Calculated properties

Rb4PCl (Pmn21) by PET-OMat-S (machine-learned potential) → lowest zone-centre optic mode frequency (negative when imaginary) 29.09 cm-1
BaPbS2 (R-3m) by PBEsol → lowest zone-centre optic mode frequency (negative when imaginary) 45.30 cm-1
WIrO4 (Cmmm) by CHGNet 0.3.0 (machine-learned potential) (remark: doubtful: it relaxed to a cell whose proportions differ from the given one's by over 8%) → lowest zone-centre optic mode frequency (negative when imaginary) -96.08 cm-1
Ni2GeSi (Pmn21) by PET-OMat-S (machine-learned potential) → lowest zone-centre optic mode frequency (negative when imaginary) 122.4 cm-1
Fe2CoO3 (I4/mmm) by PET-OMat-S (machine-learned potential) → lowest zone-centre optic mode frequency (negative when imaginary) 132.8 cm-1
BiSb3SeTe5 (Cm) by PET-MAD-S 1.6+D3(BJ) (machine-learned potential) → lowest zone-centre optic mode frequency (negative when imaginary) 38.44 cm-1
WMoN2 (P3m1) by PET-OMat-S (machine-learned potential) → lowest zone-centre optic mode frequency (negative when imaginary) 83.35 cm-1
Sn3GeS4Se4 (P3m1) by PBE+D3(BJ) → lowest zone-centre optic mode frequency (negative when imaginary) 65.89 cm-1
SnSi2CGe2 (P3m1) by PBEsol → lowest zone-centre optic mode frequency (negative when imaginary) 64.24 cm-1
Al4PAs2Sb (P3m1) by PET-MAD-S 1.6 (machine-learned potential) → lowest zone-centre optic mode frequency (negative when imaginary) 52.47 cm-1
Pt3In5Ga (I-4m2) by PBE → lowest zone-centre optic mode frequency (negative when imaginary) 46.12 cm-1
YSc4N5 (I4/m) by PBEsol → lowest zone-centre optic mode frequency (negative when imaginary) 202.7 cm-1
SnGe4Si (P3m1) by PBEsol → lowest zone-centre optic mode frequency (negative when imaginary) 44.79 cm-1
VMoGe4 (P21/m) by PET-MAD-S 1.6 (machine-learned potential) → lowest zone-centre optic mode frequency (negative when imaginary) 94.33 cm-1
W6Mo (C2/m) by PBEsol → lowest zone-centre optic mode frequency (negative when imaginary) 100.8 cm-1
NbVP2 (Imm2) by PET-MAD-S 1.6 (machine-learned potential) → lowest zone-centre optic mode frequency (negative when imaginary) 196.5 cm-1